First-principles data

crystal; space group; functional; atomic volume [Å3/atom]
Tl2FeVF6; I4/mmm, tetragonal; r2SCAN+U; 14.7